DFT results

According to TM, ordered Zr$_{0.5}$Ti$_{0.5}$SnS$_4$ (C2/m, no. 12) has an electron effective mass m* of 0.26 m_0. At the mBEEF level, Hf1 Te6 Ti1 Zr1 (Cm, no. 8) shows a N(E) within ~0.2 eV of E$_F$ of 0.283 states/eV per atom. According to r2SCAN, Be2Zn2TeS3 (Cm) (remark: doubtful) has an electron effective mass m* of 0.41 m_0. At the SevenNet-0 (machine-learned potential) level, Mn1 Pt2 (C2/m, no. 12) shows a mean atomic volume of 15.2 Å³/atom. According to TASK, Ruddlesden-Popper Ba2SnO4 (I4/mmm) (+2% uniaxial strain along [110]) (remark: doubtful) has a direction-averaged hole mass m$_h$ (harmonic mean) of 1.982 m_0. At the PBEsol level, YTaPb (P4/nmm) shows a mean atomic volume of 23.7 Å³/atom. According to LDA, Rb2TaNbO6 (Imm2) has a theoretical electronic band gap of 2.42 eV. At the HISS level, B3 Zr2 (Cmcm, no. 63) shows a mean atomic volume of 11.4 Å³/atom.